Simulation summary

Calculations on R-3m Bi2Se3(0001) on I41/amd TbVO4(100) with r²SCAN+rVV10 with HSE06 band edges (remark: 4f levels left out) yield a band offset VBM(film) − VBM(substrate) of 2.65 eV and a band offset CBM(film) − CBM(substrate) of -1.58 eV.
With r²SCAN+rVV10 with HSE06 band edges, we obtain for cubic SrTiO₃(100) covered by orthorhombic Bi₂GeO₅(100) a band offset VBM(film) − VBM(substrate) of -0.538 eV and a band offset CBM(film) − CBM(substrate) of -0.342 eV.
With r²SCAN+rVV10 with HSE06 band edges, we obtain for tetragonal InGaP₂(001) [zincblende (100)] covered by hexagonal ZnS(10-10) [4H polytype] a band offset VBM(film) − VBM(substrate) of -0.944 eV and a band offset CBM(film) − CBM(substrate) of 0.717 eV.
With r²SCAN+rVV10 with HSE06 band edges, we obtain for cubic Ge(110) covered by β-Li₃Sb(110) a band offset VBM(film) − VBM(substrate) of -0.538 eV and a band offset CBM(film) − CBM(substrate) of -0.180 eV.
With r²SCAN+rVV10 with HSE06 band edges, we obtain for tetragonal AlInAs₂(001) [zincblende (100)] covered by trigonal BaSb₂O₆(11-20) a band offset VBM(film) − VBM(substrate) of -3.58 eV and a band offset CBM(film) − CBM(substrate) of -0.110 eV.
With r²SCAN+rVV10 with HSE06 band edges, we obtain for tetragonal PdSe(001) covered by tetragonal CdGeAs₂(100) a band offset VBM(film) − VBM(substrate) of 0.472 eV and a band offset CBM(film) − CBM(substrate) of 0.0181 eV.
Calculations on rhombohedral BaTiF₆(01-12) covered by rhombohedral KTbS₂(10-14) with r²SCAN+rVV10 with HSE06 band edges (remark: 4f levels left out) yield a band offset VBM(film) − VBM(substrate) of 4.89 eV and a band offset CBM(film) − CBM(substrate) of 1.39 eV.
Calculations on orthorhombic Gd₃GaO₆(110) covered by rhombohedral RbTmS₂(0001) with r²SCAN+rVV10 with HSE06 band edges (remark: 4f levels left out) yield a band offset VBM(film) − VBM(substrate) of 2.76 eV and a band offset CBM(film) − CBM(substrate) of 0.617 eV.
With r²SCAN+rVV10 with HSE06 band edges, we obtain for orthorhombic MgTi₂O₅(001) covered by cubic HfO₂(110) a band offset VBM(film) − VBM(substrate) of 0.683 eV and a band offset CBM(film) − CBM(substrate) of 1.66 eV.
Calculations on cubic Si(110) covered by tetragonal CaHCl(001), coincidence cell 3 with r²SCAN+rVV10 with HSE06 band edges yield a band offset VBM(film) − VBM(substrate) of -1.56 eV and a band offset CBM(film) − CBM(substrate) of 2.24 eV.
With r²SCAN+rVV10 with HSE06 band edges, we obtain for tetragonal SnO₂(100) covered by cubic Ge(110) a band offset VBM(film) − VBM(substrate) of 3.33 eV and a band offset CBM(film) − CBM(substrate) of 1.15 eV.
With r²SCAN+rVV10 with HSE06 band edges, we obtain for monoclinic Ga₂O₃(100) covered by cubic CsAu(100) a band offset VBM(film) − VBM(substrate) of 2.82 eV and a band offset CBM(film) − CBM(substrate) of -0.283 eV.
Calculations on P-3m1 ZrS2(0001) on P63/mmc WSe2(0001) with r²SCAN+rVV10 with HSE06 band edges yield a band offset VBM(film) − VBM(substrate) of -1.60 eV and a band offset CBM(film) − CBM(substrate) of -1.35 eV.
Calculations on trigonal Tm₂O₂S(01-11) covered by monoclinic SrBi₂O₄(100) with r²SCAN+rVV10 with HSE06 band edges (remark: 4f levels left out) yield a band offset VBM(film) − VBM(substrate) of -0.402 eV and a band offset CBM(film) − CBM(substrate) of -1.00 eV.
Calculations on I4mm Pb2ZrTiO6(110) [perovskite (100)] on Pm-3m UO3(100) with r²SCAN+rVV10 with HSE06 band edges yield a band offset VBM(film) − VBM(substrate) of 0.409 eV.
Calculations on P4/nmm BiOI(001) on Imma SiB3(010) with r²SCAN+rVV10 with HSE06 band edges yield a band offset VBM(film) − VBM(substrate) of -1.25 eV and a band offset CBM(film) − CBM(substrate) of -1.43 eV.
With r²SCAN+rVV10 with HSE06 band edges, we obtain for cubic GaAs(110) covered by cubic TiPtGe(110) a band offset VBM(film) − VBM(substrate) of 0.687 eV and a band offset CBM(film) − CBM(substrate) of 0.885 eV.
Calculations on R-3m Ba3Nb2O8(01-15) on P-3m1 SrMg2Bi2(10-11) with r²SCAN+rVV10 with HSE06 band edges yield a band offset VBM(film) − VBM(substrate) of -4.71 eV and a band offset CBM(film) − CBM(substrate) of 0.912 eV.
Calculations on P2/c ScTaO4(010) on Ima2 Ca2Al2O5(010) with r²SCAN+rVV10 with HSE06 band edges yield a band offset VBM(film) − VBM(substrate) of -1.13 eV and a band offset CBM(film) − CBM(substrate) of -0.625 eV.
With r²SCAN+rVV10 with HSE06 band edges, we obtain for Pnma SrCaSi(101) on Pna21 ZnSiN2(120) a band offset VBM(film) − VBM(substrate) of 2.42 eV and a band offset CBM(film) − CBM(substrate) of -1.62 eV.
With r²SCAN+rVV10 with HSE06 band edges, we obtain for cubic InP(100) covered by cubic RuS₂(100) a band offset VBM(film) − VBM(substrate) of -0.621 eV and a band offset CBM(film) − CBM(substrate) of -0.254 eV.
Calculations on trigonal SnS₂(0001) covered by cubic Cs₂TeCl₆(111) with r²SCAN+rVV10 with HSE06 band edges yield a band offset VBM(film) − VBM(substrate) of 0.681 eV and a band offset CBM(film) − CBM(substrate) of 1.59 eV.
With r²SCAN+rVV10 with HSE06 band edges, we obtain for orthorhombic ScAlN₂(100) [wurtzite (11-20)] covered by tetragonal SrO₂(001), coincidence cell 2 a band offset VBM(film) − VBM(substrate) of -1.93 eV and a band offset CBM(film) − CBM(substrate) of -1.44 eV.
With r²SCAN+rVV10 with HSE06 band edges, we obtain for tetragonal BaMoO₄(001) covered by cubic BaO(100) a band offset VBM(film) − VBM(substrate) of 2.40 eV and a band offset CBM(film) − CBM(substrate) of 0.103 eV.
Calculations on hexagonal Al₅C₃N(0001) covered by trigonal SrMg₂Bi₂(0001) with r²SCAN+rVV10 with HSE06 band edges yield a band offset VBM(film) − VBM(substrate) of 1.76 eV and a band offset CBM(film) − CBM(substrate) of 0.0186 eV.
With r²SCAN+rVV10 with HSE06 band edges, we obtain for hexagonal Sr₃GaN₃(0001) covered by cubic ZnS(111)B, coincidence cell 2 a band offset VBM(film) − VBM(substrate) of -0.805 eV and a band offset CBM(film) − CBM(substrate) of 1.18 eV.
Calculations on Fm-3m LiI(111) on P63/mmc Li3P(10-10), fit 4 with r²SCAN+rVV10 with HSE06 band edges yield a band offset VBM(film) − VBM(substrate) of -2.17 eV and a band offset CBM(film) − CBM(substrate) of 1.51 eV.
With r²SCAN+rVV10 with HSE06 band edges, we obtain for monoclinic Lu₂SiO₅(10-1) covered by chalcopyrite-type ZnSnSb₂(100) a band offset VBM(film) − VBM(substrate) of 4.06 eV and a band offset CBM(film) − CBM(substrate) of -2.09 eV.
Calculations on Pbam PbZrO3(100) on F-43m ScNiSb(110), fit 2 with r²SCAN+rVV10 with HSE06 band edges yield a band offset VBM(film) − VBM(substrate) of -2.49 eV and a band offset CBM(film) − CBM(substrate) of 0.682 eV.
With r²SCAN+rVV10 with HSE06 band edges, we obtain for cubic CdS(111)A covered by hexagonal Na₃As(0001) a band offset VBM(film) − VBM(substrate) of 1.31 eV and a band offset CBM(film) − CBM(substrate) of -0.0808 eV.
Calculations on trigonal Mg₃Nb₆O₁₁(0001) covered by hexagonal K₃Bi(0001) with r²SCAN+rVV10 with HSE06 band edges yield a band offset VBM(film) − VBM(substrate) of -0.501 eV and a band offset CBM(film) − CBM(substrate) of -1.51 eV.
With r²SCAN+rVV10 with HSE06 band edges, we obtain for cubic RbI(100) covered by orthorhombic BaZnOS(011) a band offset VBM(film) − VBM(substrate) of 1.19 eV and a band offset CBM(film) − CBM(substrate) of -0.0397 eV.